Computed values

1. WMoCo8Al2 [P3m1, trigonal]: DFT-r2SCAN net magnetization 1.16 μ_B/atom